C15 HfCo2
functional: RPBE
Hf spin moment: 0.17 μB
Co spin moment: 0.92 μB

C15 HfZn2 (Fd-3m)
functional: RPBE
Hf spin moment: 0.50 μB